With DFT-r2SCAN, we obtain for CaB2C2 (space group P4/mbm, no. 127) a ρλ along the worst axis of 46.2 ×10⁻¹⁶ Ω m².

With DFT-r2SCAN, we obtain for La2Rh3AuSb4 (space group P-4m2, no. 115) a N_5d(EF) of La in states/(eV·La atom) of 0.40, a N_4f(EF) of La in states/(eV·La atom) of 0.094, a N_4d(EF) of Rh in states/(eV·Rh atom) of 0.45, a N_5d(EF) of Au in states/(eV·Au atom) of 0.088, a N_5s(EF) of Sb in states/(eV·Sb atom) of 0.046 and a N_5p(EF) of Sb in states/(eV·Sb atom) of 0.25.

With DFT-r2SCAN, we obtain for Sr2CaPd2 (space group P4/mbm, no. 127) a perceptual lightness L* of 78, an a* value of -5, a yellowness (b*) of 7 and a CIELAB chroma of 9.

With DFT-r2SCAN, we obtain for TiAgB (space group R3m, no. 160) a N_3d(EF) of Ti in states/(eV·Ti atom) of 0.94, a N_4d(EF) of Ag in states/(eV·Ag atom) of 0.069 and a N_2p(EF) of B in states/(eV·B atom) of 0.045.

With r2SCAN+rVV10, we obtain for C13H13Cl3CuN4O2 (space group P-1, no. 2) a magnetic moment per atom of 0.0 μ_B/atom.

Calculations on BaAg2SiF8 (space group P2/m) with DFT-r2SCAN yield an E(VB) − E(VB−1) of 0.34 eV.

Calculations on Zr4InC2P (space group P-6m2, no. 187) with DFT-r2SCAN yield a perceptual lightness L* of 73, an a* value of 1, a yellowness (b*) of 3 and a CIELAB chroma of 3.

Calculations on LiCuSbO4 (space group Imma) with r2SCAN+U yield a n(O 2p) per atom summed over filled states of 5.1 and an occupied O 2p band centre relative to the VBM of -3.19 eV.

Calculations on Sr5Fe3W2O15 (space group I4/m, no. 87) with r2SCAN+U yield a volume dependence of the magnetic moment, ∂ln m/∂ln V of -0.09 and an incompressibility K of 156 GPa.

Calculations on TiTaMn2Ir2Al2 (space group P-4m2, no. 115) with DFT-r2SCAN yield a Ta local moment of -0.09 μ_B.

With r2SCAN+rVV10, we obtain for Cs3CeY2Te6 (space group C2/m, no. 12) a spin splitting between the valence band edges of 0.69 eV and a spin splitting between the conduction band edges of 0.05 eV.

With r2SCAN+rVV10, we obtain for Cs3SnSb3 (space group Cm) a n(Sb 5s) per atom summed over filled states of 1.7, a DOS-weighted average of E − EF over occupied Sb 5s states of -9.29 eV, a n(Sb 5p) per atom summed over filled states of 3.8 and a DOS-weighted average of E − EF over occupied Sb 5p states of -2.44 eV.